r²SCAN+U predicts that CoGeWO6 (space group P4_2nm) has a largest atomic moment of 2.60 μB, a magnetisation of 0.00 T and a lead of parallel spins over the best other order of -3 meV per magnetic atom.